Formula; System; Method; Remark; Valence band maximum at the Γ point with respect to the top-surface vacuum level [eV]; Layer-projected weight of the valence band maximum (VBM) on layer 1 from the bottom [%]; Layer-projected weight of the valence band maximum (VBM) on layer 2 from the bottom [%]; Layer-projected weight of the valence band maximum (VBM) on layer 3 from the bottom [%]; Layer-projected weight of the valence band maximum (VBM) on layer 4 from the bottom [%]; Conduction band edge Ec at 0.53 of the Γ–K distance from the zone center, relative to the vacuum level on the upper side [eV]
WSe2 (4 layers, stacking AbA/BaB/AbA/BaB); stacking listed bottom to top, anions in uppercase; r2SCAN+rVV10; not checked against measurements; -5.085; 10; 40; 40; 10; -3.833